Computed values

Q: What does harmonic transition-state theory on r²SCAN+rVV10//rev-vdW-DF2 give for CpRu(CO)2Et* → CpRu(CO)2(C2H4)* + H* on Ru(0001) with 3.1 C2H5 per nm² preadsorbed (1.59 nm² cell) (remark: the same calculation in rev-vdW-DF2 missed its lab check on clean surfaces' barriers; the barrier may be too high, as the path starts above the reactants' lowest state; any barrier to entering the layer is left out; may be too fast, as any rise to the separated fragments isn't counted)?
A: The log10 of the reactive sticking probability at 300 °C, assuming no blocking by the layer is 0.0.

Task: estimate the harmonic transition-state theory on optB88-vdW//rev-vdW-DF2 result for CH3CH2I* → CH2CH2I* + H* on Ir(111) precovered with 2.9 PF3/nm² (1.03 nm² cell) (remark: the same calculation in rev-vdW-DF2 missed its lab check on clean surfaces' barriers; any barrier to entering the layer is left out).
Answer: log10 of the reactive sticking probability at 300 °C, assuming no blocking by the layer -2.6

Task: estimate the harmonic transition-state theory on rev-vdW-DF2 result for the reaction CH3CH(CH3)OH* → CH3C(CH3)OH* + H* on Mo(110) precovered with 1.7 C6H6 per nm² (1.75 nm² cell) (remark: this method missed its lab check on clean surfaces' barriers; any barrier to entering the layer is left out; may be too fast, as any rise to the separated fragments isn't counted).
Answer: log10 of the reactive sticking probability at 300 °C, assuming no blocking by the layer -3.8

Q: What does harmonic transition-state theory on r²SCAN+rVV10//rev-vdW-DF2 give for the reaction Al(C2H5)2(Cp)* → Al(C2H5)(Cp)* + C2H5* on Al-terminated NiAl(100) (remark: the same calculation in rev-vdW-DF2 missed its lab check on barriers)?
A: The log10 of the probability of reaction per surface impingement from the gas at 300 °C is 0.0.

Task: estimate the harmonic transition-state theory on optB88-vdW//rev-vdW-DF2 result for Co(CH2CHCH2)(CO)3* → Co(CH2CHCH2)(CO)2* + CO* on the Co/Si-terminated CoSi(100) surface with 20.5 preadsorbed Co atoms/nm² (1.56 nm² cell) (remark: the same calculation in rev-vdW-DF2 missed its lab check on clean surfaces' barriers; the barrier may be far too high, as the top wasn't joined to the reactant; no saddle, as the path falls straight to the products; may be too fast, as any rise to the separated fragments isn't counted).
Answer: log10 of the probability of reaction per surface impingement from the gas at 300 °C 0.0

Task: estimate the harmonic transition-state theory on optB88-vdW//rev-vdW-DF2 result for the decomposition of adsorbed MoF5 to adsorbed MoF4 and adsorbed F on silicon-terminated tetragonal MoSi2(112) with 16.9 extra silicon atoms preadsorbed per square nanometer (1.24 nm² cell) (remark: the same calculation in rev-vdW-DF2 missed its lab check on clean surfaces' barriers; the layer has a lower arrangement that the search missed; the surface itself rearranges; counts from the reactant's rearranged layer; no saddle, as the path falls straight to the products; may be too fast, as any rise to the separated fragments isn't counted).
Answer: log10 of the probability of reaction per surface impingement from the gas at 300 °C 0.0

Q: What does harmonic transition-state theory on r²SCAN+rVV10//rev-vdW-DF2 give for the reaction Rh(MeCp)(chd)* → Rh(cyclo[C(CH2)CHCHCHCH])(chd)* + H* on Rh(111) precovered with 1.3 (MeCp) per nm² (1.57 nm² cell, chd: 1,3-cyclohexadiene) (remark: the same calculation in rev-vdW-DF2 missed its lab check on clean surfaces' barriers; any barrier to entering the layer is left out; the slab's lower magnetic state isn't used; may be too fast, as any rise to the separated fragments isn't counted)?
A: The log10 of the reactive sticking probability at 300 °C, assuming no blocking by the layer is 0.0.

Q: What does harmonic transition-state theory on r²SCAN+rVV10//rev-vdW-DF2 give for the dissociation of SiH3N(CH3)2* into SiH2N(CH3)2* and H* on the Si-terminated C54 TiSi2(111) surface precovered with 8.8 Br atoms/nm² (1.36 nm² cell) (remark: the same calculation in rev-vdW-DF2 missed its lab check on clean surfaces' barriers; the layer has a lower arrangement that the search missed; the surface itself rearranges; the search may have missed a lower arrangement of the layer; may include a further rebuilding of the surface; the layer is metastable; may be too fast, as any rise to the separated fragments isn't counted)?
A: The log10 of the reactive sticking probability at 300 °C, assuming no blocking by the layer is -14.3.